First-principles data

compound  symmetry  system  method  Sn-N bond length (3 nearest N atoms) [Å]  stretching force constant between tin and each of its 3 nearest nitrogen atoms [eV/Å²]  interatomic distance r(Sn–N) to the 4th closest N atom [Å]  k_stretch(Sn–N) for the 4th nearest N [eV/Å²]
wurtzite AlN  P63mc  Sn on Al's site, charge -1  r2SCAN  2.16  8.6  2.68  1.1